DFT results

[r2SCAN] monoclinic CsK5F6 (space group #12): volume per atom = 20.2 Å^3/atom
[HSE06] orthorhombic C5H4INO (space group #33): calculated smallest direct gap = 4.32 eV, calculated SOC-corrected band gap = 4.26 eV, calculated smallest same-k valence-to-conduction gap with SOC = 4.29 eV